Task: estimate the PBEsol+DMFT result for the (10-10) hexagonal ZrCoC surface (space group P-62m) (5.1 Å slab).
Answer: maximum dynamically screened moment of a d shell in the paramagnetic state 0.577 Bohr magnetons, highest instantaneous on-site magnetic moment of the d electrons 1.550 Bohr magnetons and mass enhancement factor 1.627

Q: What does PBEsol+DMFT give for tetragonal VPt12Au3 (space group P4/mmm)?
A: The maximum dynamically screened moment of a d shell in the paramagnetic state is 0.587 Bohr magnetons and the highest instantaneous on-site magnetic moment of the d electrons is 1.935 Bohr magnetons.